Calculated properties

* a-InGaZnO$_{4}$ obtained at a quenching rate of 270 K ps⁻¹, O atom (bonded to 1 In, 2 Ga and 1 Zn; 3.08 Å from the defect) at an O vacancy (charge 0; the missing O was bonded to 2 In and 1 Ga; nearest metals Ga at 1.6 Å, In at 1.7 Å, In at 2.5 Å, In at 3.5 Å and In at 3.5 Å): HSE06 on r²SCAN geometries (remark: such values missed their lab check; a learned potential made the glass) ¹⁷O C_Q -0.57 MHz
* isolated neutral Co–Pt atom pair, lowest electronic state found, head-on collision, by centre-of-mass energy: scalar-relativistic CCSD(T) (remark: not checked against measurements; lacks spin-orbit coupling, which matters here) minimum internuclear distance at a collision energy of 30 eV 1.325 Å, minimum internuclear distance at a collision energy of 100 eV 1.081 Å
* gas-phase reaction BMe3(NH2Me) → BMe3 + MeNH2: a collision-limit estimate on ωB97M(2)//PBE0-D3(BJ) (remark: not checked against measurements) upper bound on log10(k∞/s⁻¹) at 200 °C 11.0, upper bound on log10(k∞/s⁻¹) at 300 °C 12.3
* O$_{2}$ on the Si$_{0.5}$Ge$_{0.5}$(100) surface bearing OH on Si and H on Ge of every dimer in the alternate-side configuration, coverage 0.82 per nm², reacted: 2 of its O on 1 Si, inserted into a surface bond, and in the surface 1 Si-Si bond opened: RPBE-D3//r²SCAN+rVV10 (remark: not checked against measurements; one random arrangement of the alloy; other products may be lower) reactive adsorption energy from the gas (negative if exothermic) -1.95 eV
* GaN [#186], Ga-site Sn at a c-type TSD, Burgers vector [0001], line along [0001], lowest core structure found, one defect per 10.4 Å of line: r2SCAN (remark: this method missed its lab check in Si) binding energy to the dislocation (positive = attractive) at a Fermi level 1.02 eV above the VBM 0.60 eV, binding energy to the dislocation (positive = attractive) at a Fermi level 2.25 eV above the VBM 1.17 eV
* gas-phase dissociation TeH(iPr) → TeH + iPr: B2GP-PLYP-D3(BJ)//ωB97X-D3(BJ) (remark: not checked against measurements) bond dissociation energy at 0 K 2.03 eV
* gas-phase dissociation InMe2I → InMe2 + I: r²SCAN-D4//ωB97X-D3(BJ) (remark: not checked against measurements) bond dissociation energy at 0 K 3.15 eV
* glassy Ga$_{2}$O$_{3}$, Ga atom (with a share of the trapped electrons; neighbours O at 1.90 and 1.95 Å; H at 1.68 Å; nearest metal Ga at 2.47 Å; 1.2 Å from the defect) at an O vacancy holding one H (charge -1; as H on metal; the missing O was bonded to 4 Ga; nearest metals Ga at 1.2 Å, Ga at 1.5 Å, Ga at 3.2 Å, Ga at 3.4 Å and Ga at 3.4 Å): r2SCAN (remark: such values missed their lab check; a learned potential made the glass; metals trap two of the electrons, and in HSE06 such forms are almost never as stable as charge +1) ⁷¹Ga C_Q -25.6 MHz, EFG asymmetry parameter η 0.81